Calculated properties

Calculations on a Ni substitutional on Pt in tetragonal Ba1 In1 Mg1 Pt2 (No. 119) (dopant: Ni, 10%) with r²SCAN yield a density of states within about 0.4 eV of the Fermi level of 0.475 states/eV per atom.
Calculations on Lu substituting for La in LaRuFeP2 (I-4m2) (1 in 5) with HSE yield a substitution energy of 0.55 eV.
With SevenNet-l3i5 (machine-learned potential), we obtain for a neutral In self-interstitial in trigonal In1 Ir2 O6 (No. 162) (27-atom cell, chemical potentials of the pure elements) a formation energy of -0.17 eV.
With r²SCAN+SOC, we obtain for a cubic Br6 K2 V1(111) slab (No. 225) (slab thickness = 5.9 Å) a surface energy of 0.07 J/m2.
With LDA, we obtain for rock-salt CaO (No. 225) a shear modulus (Hill average) of 88.51 GPa, a Young's modulus (Hill average) of 216.4 GPa, an elastic constant C11 of 264.2 GPa, an elastic constant C12 of 63.07 GPa, an elastic constant C44 of 81.27 GPa and a Poisson's ratio (Hill average) of 0.223. In experiments on it, the shear modulus is 74 GPa (rock salt, 273 K, Hill average of single-crystal constants, ultrasonic pulse), the Young's modulus is 181 GPa (polycrystal, 273 K), the C11 is 223 GPa (NaCl type, single crystal, 298 K, adiabatic), the C12 is 62 GPa (200 K), the C44 is 80.6 GPa (cubic) and the Poisson's ratio is 0.23.
With r²SCAN, we obtain for a hexagonal Pd1 Sn1 U1(10-10) slab (No. 194) (slab thickness = 12.8 Å) a magnetic moment of 0.98 μB/atom.
With SevenNet-0 (machine-learned potential), we obtain for an In substitutional on Ge in tetragonal Ba1 Ge2 Pd1 Si1 (No. 107) (1/10 substitution) a substitution energy of 0.14 eV.
Calculations on the (001) surface of La3Pt2Cu4 (C2/m) (8.0 Å film) with r²SCAN yield a mean distance to the nearest neighbour of 2.687 Å, a distance between the film's outermost nuclei of 5.961 Å and a shortest distance between two atoms of 2.445 Å.
With rev-vdW-DF2, we obtain for orthorhombic Au2 Ge1 Sb1 (No. 59) a density of states within about 0.2 eV of the Fermi level of 0.414 states/eV per atom.
Calculations on a monoclinic Br4 Ca1 Li2(110) slab (No. 12) (slab thickness = 16.2 Å) with GGA-PBEsol yield an ionization potential of 7.03 eV.
With r²SCAN, we obtain for a Hf substitutional on Ba in tetragonal Ba1 La1 O6 Ti2 (No. 123) (1/4 substitution) a lattice constant a of 3.933 Å, a lattice constant c of 7.972 Å, a mean distance from the doped site to its 12 nearest neighbours of 2.703 Å and a change in volume per atom of -1.049 %.
Calculations on a hexagonal C1 Ca1 F1 O3 Rb1(11-20) slab (No. 187) (slab thickness = 5.1 Å) with r²SCAN+D3(BJ)-ATM yield an electron affinity of 1.13 eV.
Calculations on neutral antisite Hf on the Al sublattice in monoclinic Al2 Hf3 In1 Ni1 Rh2 (No. 8) (supercell of 27 atoms) with GGA-PBEsol yield a density of states within about 0.4 eV of the Fermi level of 0.508 states/eV per atom.
With PBEsol+DMFT, we obtain for a Si substitutional on Al in tetragonal Al1 Fe1 O6 Sr2 (No. 123) (1/4 substitution) a largest lasting moment of a d shell in the paramagnet of 3.125 μB and a largest instantaneous moment of a d shell of 3.361 μB.
With DSH, we obtain for a P substitutional on O (site 1 of 5) in monoclinic CoC14N2H18O5 (No. 6) (1/5 substitution) a calculated gap between filled and empty levels of 2.929 eV, a net spin moment of the cell of 2 μB and a largest spin moment on one atom of 0.973 μB.
With LDA, we obtain for TiAg4 (Immm) a density of states within about 0.4 eV of the Fermi level of 0.530 states/eV per atom.